Simulation summary

ZrAg on diamond(110) / r2SCAN with HSE06 band edges (remark: this method failed its lab check) / n-type SBH: 4.26 eV / p-type SBH: 1.04 eV
Nb5Te4 contact on SiGe(001) / r2SCAN meta-GGA / interfacial energy: 0.69 J m-2